DFT results

Q: What does HSE06 (partly with r²SCAN force constants) + T-matrix and Boltzmann transport give for F incorporated on the O sublattice in monoclinic HfO2 (three-coordinate oxygen site, charge state -1, defect density 1 × 10^20 cm^-3, without electron-phonon scattering) (remark: the same calculation in r2SCAN missed its lab check on dopants that give free carriers; the change in the bonds probably reaches beyond the atoms calculated; the host's anharmonic force constants fit less well than usual)?
A: The mean phonon-defect scattering rate from the mass change alone (1.5 THz) is 0.00033 ns⁻¹, the mean phonon-defect scattering rate from the mass change alone (2 THz) is 0.0010 ns⁻¹, the mean phonon-defect scattering rate from the mass change alone (3 THz) is 0.0055 ns⁻¹, the mean phonon-defect scattering rate from the mass change alone (4 THz) is 0.042 ns⁻¹, the mean phonon-defect scattering rate from the mass change alone (6 THz) is 0.76 ns⁻¹ and the mean phonon-defect scattering rate from the mass change alone (8 THz) is 9.4 ns⁻¹.